First-principles data

Formula	System	Method	Remark	Result
amorphous In-Zn oxide (In:Zn = 2:1)	Zn atom (bonded to 4 O at 1.92 to 1.99 Å), defect-free, quenched sample 3	r²SCAN	such values missed their lab check; a learned potential made the glass	zinc-67 quadrupolar coupling C_Q -13.8 MHz; quadrupolar asymmetry 0.62
a-In–Ga–Zn–O with cation ratio In:Ga:Zn = 2:3:1	O atom (of a hydroxyl; neighbours Zn at 2.05 Å (which has 4 O), In at 2.16 Å (4 O); H at 0.968 Å; 0.97 Å from the defect) at interstitial H (charge -1; as a hydroxyl; nearest metals Zn at 2.4 Å, Zn at 2.5 Å, In at 2.6 Å, Ga at 2.9 Å and Ga at 3.3 Å)	HSE06 on r2SCAN geometries	such values missed their lab check; a learned potential made the glass; metals trap two of the electrons, and in HSE06 such forms are almost never as stable as charge +1; includes a lasting rearrangement of the glass	C_Q (e²qQ/h) of ¹⁷O -6.14 MHz; quadrupolar asymmetry 0.39